Calculated properties

Mg4Zn3O7 in R-3m, R-3m order with 29% unlike pairs; PBEsol; total energy minus that of the R-3m configuration in which 14% of pairs are unlike -1.427 meV per atom